compound	symmetry	case	theory	work function φ [eV]
WTaGe	P-62m, #189	(10-10) facet, 18.3 Å thick	HSE06	4.62
ZnTaTiC	R3m, #160	(11-20) facet, 6.1 Å thick	PBEsol	3.29